{"formula": "Al2Cr3Ge4", "sg": "C2", "case": "double counting: fixed, bands: r2scan, kelvin: 600", "xc": "r2SCAN+DMFT at 600 K with a fixed double counting, paramagnetic, with an assumed rate for phonons", "DMFT resistivity at 600 K [micro-ohm cm]": 235}
{"formula": "Fe7Ti6", "sg": "I4/mmm", "case": "double counting: fixed, bands: r2scan, kelvin: 600", "xc": "r2SCAN+DMFT at 600 K with a fixed double counting, paramagnetic, with an assumed rate for phonons", "remark": "with mostly assumed scattering", "DMFT resistivity at 600 K [micro-ohm cm]": 121}
{"formula": "zinc-blende CoN", "xc": "r2SCAN+DMFT at 600 K, paramagnetic, with an assumed rate for phonons", "remark": "with mostly assumed scattering", "DMFT resistivity at 600 K [micro-ohm cm]": 15, "thermoelectric power calculated within DMFT at 600 K [μV K⁻¹]": -17}
{"formula": "CaMnSn", "sg": "P4/nmm", "case": "double counting: fixed, bands: r2scan, kelvin: 600", "xc": "r2SCAN+DMFT at 600 K with a fixed double counting, paramagnetic, with an assumed rate for phonons", "DMFT resistivity at 600 K [micro-ohm cm]": 972, "paramagnetic DMFT Seebeck coefficient at 600 K [μV K⁻¹]": 14}
{"formula": "Fe3CrSi4", "sg": "R3", "case": "double counting: fixed, bands: r2scan, kelvin: 600", "xc": "r2SCAN+DMFT at 600 K with a fixed double counting, paramagnetic, with an assumed rate for phonons", "DMFT resistivity at 600 K [micro-ohm cm]": 243}
{"formula": "Ga3Co2Mn5V2", "sg": "I4mm", "case": "double counting: fixed, bands: r2scan, kelvin: 600", "xc": "r2SCAN+DMFT at 600 K with a fixed double counting, paramagnetic, with an assumed rate for phonons", "DMFT resistivity at 600 K [micro-ohm cm]": 199, "thermoelectric power calculated within DMFT at 600 K [μV K⁻¹]": 9}
{"formula": "Ru2TiO6", "sg": "P2_12_12", "case": "double counting: following, bands: r2scan, kelvin: 600", "xc": "r2SCAN+DMFT at 600 K, paramagnetic, with an assumed rate for phonons", "remark": "with mostly assumed scattering", "DMFT resistivity at 600 K [micro-ohm cm]": 271}